Calculated properties

clean Si(001)-(2×1), reaction GeH4(g) → GeH3* + H* (dissociative adsorption) at facing atoms of two dimer rows (bare Si and bare Si), lateral cell area of 2.36 nm² | r²SCAN+rVV10 | d(Ge–Si) at the TS (bond formed): 3.22 Å | d(H–Si) at the TS (bond formed): 1.70 Å | transition-state interatomic distance of the Ge–H bond broken in the reaction: 1.72 Å | lower bound on ν_imag at the transition state: 56 cm^-1
clean (2×1)-reconstructed Si0.75Ge0.25(001) under −1.0% epitaxial strain, matched to Si, reaction GeH4(g) → GeH3* + H* (dissociative adsorption) at the two atoms of one dimer (bare Si and bare Si), lateral cell area of 2.36 nm² | r²SCAN+rVV10 (remark: one random arrangement of the alloy) | d(Ge–Si) at the TS (bond formed): 2.94 Å | d(H–Si) at the TS (bond formed): 1.59 Å | transition-state interatomic distance of the Ge–H bond broken in the reaction: 1.83 Å | lower bound on ν_imag at the transition state: 224 cm^-1
clean Ge(001)-2×1 terminated by a monolayer of Si, reaction GeH4(g) → GeH3* + H* (dissociative adsorption) at the two atoms of one dimer (bare Si and bare Si), lateral cell area of 2.56 nm² | r²SCAN+rVV10 | d(Ge–Si) at the TS (bond formed): 2.99 Å | d(H–Si) at the TS (bond formed): 1.60 Å | transition-state interatomic distance of the Ge–H bond broken in the reaction: 1.80 Å | lower bound on ν_imag at the transition state: 215 cm^-1
stepped (000-1) surface of 4H-SiC (bilayer step height), all other surface sites capped by H, reaction GeH4(g) → GeH3* + H* (dissociative adsorption) at two neighbouring atoms of a step's edge (bare Si and bare Si), lateral cell area of 2.62 nm² | r²SCAN+rVV10 (remark: its electronic state is in doubt) | d(Ge–Si) at the TS (bond formed): 3.27 Å | d(H–Si) at the TS (bond formed): 2.26 Å | transition-state interatomic distance of the Ge–H bond broken in the reaction: 1.59 Å | lower bound on ν_imag at the transition state: 106 cm^-1